DFT results

Calculations on the H-decorated V_O near the interface between the (100) face of orthorhombic Hf0.5Zr0.5O2 and amorphous SiO2 (in o-Hf0.5Zr0.5O2, 5.9 Å away from interface 1) with r2SCAN (remark: one site in one model; a metastable level in HSE06; the passivant doesn't stay bonded at the defect; its depth differs with its charge; the same calculation in HSE06 missed its lab check) yield a thermodynamic transition level (+2/+1) with respect to the valence band maximum of orthorhombic Hf0.5Zr0.5O2 of 0.41 eV.

Calculations on an O vacancy with 2 N in place of 2 O beside it near the interface of orthorhombic Hf0.5Zr0.5O2(100) on amorphous Al2O3 (0.0 Å into the a-Al2O3 from interface 1) with HSE06 (remark: one site in one model; a metastable level; involves a charge at which two N have bonded as N2 or its anion; includes a wider rearrangement of the stack; this method missed its lab check) yield a thermodynamic transition level (+5/+4) with respect to the valence band maximum of orthorhombic Hf0.5Zr0.5O2 of 2.01 eV, a thermodynamic transition level (+4/+3) with respect to the valence band maximum of orthorhombic Hf0.5Zr0.5O2 of 2.76 eV, a thermodynamic transition level (+3/+2) with respect to the valence band maximum of orthorhombic Hf0.5Zr0.5O2 of 1.92 eV and a thermodynamic transition level (+2/+1) with respect to the valence band maximum of orthorhombic Hf0.5Zr0.5O2 of 4.29 eV.